Simulation summary

At the r2SCAN+rVV10 level, hexagonal LaPuCl₆ [P-6, No. 174] shows a calculated E_gap of 0.79 eV.